Calculated properties

PBEsol ΔSCF on r2SCAN+rVV10 geometries predicts that a surface Al atom (bonded to 3 O, and to Cl of the adsorbate; 0.5 Å above the adsorbate-free surface's top heavy atom) beside reacted SiH3Cl (split into SiH3 (on O) and Cl (on Al)) on pristine (0001) facet of α-phase Al2O3 (coverage 0.73 per nm²) (remark: its lab check passed, but had no case like this; its calibration, in a metal, may not carry over; other products may be lower) has an Al 2p3/2 binding energy (referenced to the vacuum level of the adsorbate-free surface, calibrated to one measured line) of 77.74 eV.